Computed values

crystal; space group; theory; remark; ΔH_mix relative to HfO₂ (Pbca) and ZrO₂ (Pbca) [meV per atom]
Hf₃ZrO₈; P2₁; DFT-LDA; doubtful: it includes the strain energy of another functional's geometry; 0.338
HfZr7O16; P1; SevenNet-l3i5 (machine-learned potential); -; 0.842